crystal	symmetry	method	result
SrNi2(AsO4)2	R-3	r2SCAN+U	hole effective mass in the ab plane 8.6 m0; hole effective mass along c 5.0 m0
CsRbCO$_{3}$	C2/c	r2SCAN	hole mass 11° off the a-axis 11 m0; effective mass of holes in the b direction 12 m0; valence-band hole effective mass at an angle of 11° to the reciprocal axis c* 41 m0
RbCd(CO3)F	P-6m2	r2SCAN	hole effective mass in the ab plane 4.9 m0
Li4P2O8·4H2O	P21/c	r2SCAN	effective mass of holes in the b direction 10 m0
Sm(OH)$_{2}$F	P2$_{1}$/m	r2SCAN	effective mass of holes in the b direction 1.4 m0; m* of holes at 15° from the c-axis 3.2 m0; m* of holes at 15° from the normal to (100) 7.3 m0
Na$_{3}$Y$_{2}$(BO$_{3}$)$_{3}$	Amm2	r2SCAN	m*$_{h}$,a 1.7 m0; hole effective mass along c 2.7 m0; effective mass of holes in the b direction 6.5 m0
ordered PbZr$_{0.75}$Ti$_{0.25}$O$_{3}$	P1	r2SCAN	m* of holes at 23° from the normal to (100) 0.60 m0; hole mass along an axis tilted 2° from [1$\bar{1}$$\bar{1}$] 1.1 m0; hole mass along an axis tilted 29° from [110] 1.2 m0
Ti$_{13}$O$_{22}$	P$\bar{1}$	r2SCAN+U	hole mass along an axis tilted 13° from [11$\bar{1}$] 33 m0; m$_{h}$* (18° from b*) 47 m0
RbBa2PaS5	Immm	r2SCAN+rVV10	effective mass of holes in the b direction 0.56 m0; m*$_{h}$,a 9.1 m0; hole effective mass along c 11 m0
potassium Kurrol's salt (KPO3)	P21/c	r2SCAN	effective mass of holes in the b direction 14 m0
Li$_{8}$HfO$_{6}$	R$\bar{3}$	r2SCAN	hole effective mass in the ab plane 3.9 m0; hole effective mass along c 1.6 m0
YZnInSe3	Cmcm	r2SCAN+rVV10	hole effective mass along c 0.62 m0; m*$_{h}$,a 0.79 m0; effective mass of holes in the b direction 1.2 m0